Calculated properties

- α-alumina, Ca atom occupying an Al lattice site complexed with a Ca atom occupying an Al lattice site (CaAl–CaAl), minimum-energy configuration at every charge state: r²SCAN (remark: the supercell may bias an open shell's anisotropy; not checked against measurements) slope of the formation energy with tensile biaxial strain in the (001) plane (charge -1, Fermi level at the valence band top) -829 meV/%, slope of the formation energy with tensile strain under uniaxial stress along [100] (charge -1, Fermi level at the valence band top, minimum over orientations) -337 meV/%, slope of the formation energy with tensile strain under uniaxial stress along [100] (charge -1, Fermi level at the valence band top, maximum over orientations) -263 meV/%
- CuAl in C2/m, interstitial N next to a vacancy of Al, vacancy on the 4i Al site whose nearest neighbor is Cu at 2.50 Å, cell with β = 125°: PBEsol + defect scattering theory (remark: not checked against measurements; only metastable, as the same atoms are lower as a pair) residual resistivity in the dilute limit (averaged over directions) 28.8 μΩ cm per at.%
- Al(C2H5)3* → Al(C2H5)2* + C2H5* over IrAl(110) terminated by Al and Ir, CH2CHCH2 precoverage 2.9 nm⁻², in-plane cell area 1.02 nm²: r²SCAN+rVV10//rev-vdW-DF2 (remark: the same calculation in rev-vdW-DF2 missed its lab check on clean surfaces' barriers; an adsorbed state may be short-lived; it may split as it lands; the barrier may be too high, as the path starts above the reactants' lowest state; the layer rearranges into a higher form than its reference, and a lower one may exist; no saddle was found on the path) energy of the proposed path's top above the adsorbed reactant 0.82 eV
- beta-gallium oxide, Ca atom occupying a Ga lattice site complexed with a Cl atom occupying an O lattice site (CaGa–ClO), charge +2, spin 1, on the Ga site with 4 O at a mean 1.84 Å and the O site with 3 Ga at a mean 1.91 Å, about C1 symmetry, nucleus: Ga with 6 O at 1.90 to 2.20 Å, 2.0 Å from the atom with the most spin: DD-PBE0 on HSE06 geometries quadrupole coupling eQVzz/h of ⁶⁹Ga 18.7 MHz, net spin on the atom (in its Voronoi cell) -0.007 electrons